According to r2SCAN with HSE06 band edges, an O self-interstitial (O_i) in IGZO [R3m] has an ε(+/0) − E_v of 1.23 eV, an E_c − ε(+/0) of 1.78 eV, an ε(0/2−) − E_v of 2.61 eV and an E_c − ε(0/2−) of 0.40 eV.
At the HSE level, F replacing O (F_O) in ordered Hf0.875Ti0.125O2 [P1] (Wyckoff position 1a (0.35, 0.71, 0.39)) (remark: further charges may be stable) shows an ε(+/0) − E_v of 3.51 eV and an E_c − ε(+/0) of 1.24 eV.
According to HSE, Ge vacancy in Ge4SeS3 [P-1] (site 2i at 0.24 0.86 0.37) (remark: further charges may be stable) has an ε(2+/0) − E_v of 0.06 eV, an E_c − ε(2+/0) of 1.58 eV, an ε(0/2−) − E_v of 0.18 eV and an E_c − ε(0/2−) of 1.46 eV.
At the HSE level, an O vacancy defect (Vac_O) in cadmium monoxide [Fm-3m] (remark: further charges may be stable) shows an ε(2+/+) − E_v of 0.87 eV, an E_c − ε(2+/+) of 0.03 eV, an ε(+/0) − E_v of 0.90 eV and an E_c − ε(+/0) of 0.00 eV.